First-principles data

AlCu₃ (P4/mmm) by DFT (PBEsol) → lattice parameter a 3.630 Å, c 3.650 Å, ρ_calc 7.514 g/cc, average nearest-neighbor distance 2.567 Å
Hf3ZrO8 (P-42m), +0.5% biaxial strain in the (001) plane by DFT (PBE) → me* 0.92 mₑ